When an Ag atom dissolved interstitially in amorphous Zn$_2$SiO$_4$ (charge +1, mean over cells) is calculated with RPA on r2SCAN's orbitals (remark: not checked against measurements; a learned potential made the glass; from 1 of 2 cells), the shift relative to r2SCAN in the migration barrier over 10 Å from the lowest site is 0.23 eV. We ran RPA on r2SCAN's orbitals on an K atom dissolved interstitially in amorphous Y$_2$Si$_2$O$_7$ (charge +1, mean over cells) (remark: not checked against measurements; a learned potential made the glass; a lower path may be missing; from 1 of 2 cells) and found that its shift relative to r2SCAN in the migration barrier over 10 Å from the lowest site is -0.01 eV.